Simulation summary

1T-palladium ditelluride(10$\bar{1}$0) surface, film 14.2 angstroms in thickness by PBE → surface energy per unit area 0.35 J m⁻²
CaNi$_{2}$As$_{2}$ [I4/mmm], Si$_\text{As}$, 1 of 10 replaced by PBE → density of states within about 0.4 eV of the Fermi energy 0.554 states/eV per atom
Ge$_{5}$SiN$_{8}$ [I$\bar{4}$], neutral Si$_\text{i}$, 28-atom supercell, referenced to the pure elements by PBE (remark: doubtful) → defect formation enthalpy ΔH$_{f}$ 5.05 eV
In$_{3}$Ga$_{2}$AlN$_{6}$ [Cm] by PET-OMat-S (machine-learned potential) → E$_{form}$ -0.34 eV per atom
CsAsF$_{6}$ (cesium hexafluoroarsenate) [R$\bar{3}$], (11$\bar{2}$0) slab, film 3.7 angstroms in thickness by r²SCAN → EA 2.73 eV
rutile rhodium dioxide(001) surface, film 7.7 angstroms in thickness by PBE+rVV10L → work function 5.44 eV
rocksalt cadmium selenide(001) surface, film 14.3 angstroms in thickness by LDA (remark: doubtful: it includes the strain energy of another functional's geometry) → surface energy per unit area 0.44 J m⁻²
CaMoO4 [I41/amd] by PBE (remark: doubtful) → harmonic mean of the directional hole effective masses 8.269 m_e